DFT results

As5B2Ga3 in R3m, No. 160 / GGA-PBEsol / enthalpy of formation: -0.01 eV atom⁻¹
Al3Bi3GaP in Cm, No. 8 / HSE / enthalpy of formation: -0.12 eV atom⁻¹
AgCdGeNaSe4 in I-4, No. 82 / WC / enthalpy of formation: -0.45 eV atom⁻¹
AlAuPd2 in P4/mmm, No. 123 / LAK / enthalpy of formation: -0.58 eV atom⁻¹
AgCuFr2Se4Ti in C222, No. 21 / r2SCAN+D3(BJ)-ATM / enthalpy of formation: -1.10 eV atom⁻¹
C4V3 in Immm, No. 71 / WC (remark: doubtful: it includes the strain energy of another functional's geometry) / enthalpy of formation: 0.31 eV atom⁻¹
Br5H2In in P1, No. 1 / vdW-DF2 / enthalpy of formation: -0.64 eV atom⁻¹
Ag3TaTe4 in P-43m / r²SCAN / enthalpy of formation: -0.27 eV atom⁻¹
Pb6S3SeTe2 in C2/m, No. 12 / r²SCAN / enthalpy of formation: -0.61 eV atom⁻¹
CrFe3NiPd in R3m, No. 160 / GGA-PBEsol (remark: doubtful) / enthalpy of formation: 0.07 eV atom⁻¹
AsCo2SbSe2 in P21, No. 4 / HSE / enthalpy of formation: -0.34 eV atom⁻¹
Na2Sb2Th in P-3m1, No. 164 / GGA-PBEsol / enthalpy of formation: -0.59 eV atom⁻¹
Ti3NbRu4 in Pmmm / DFT-LDA / enthalpy of formation: -0.59 eV atom⁻¹
NaNbRb2Se4 in I-42m, No. 121 / r²SCAN / enthalpy of formation: -1.28 eV atom⁻¹
Fe2AlSi2 in P-3m1 / optB86b-vdW / enthalpy of formation: -0.34 eV atom⁻¹
Mn3Se8V in P-3m1, No. 164 / vdW-DF-cx (remark: doubtful: it includes the strain energy of another functional's geometry) / enthalpy of formation: -0.49 eV atom⁻¹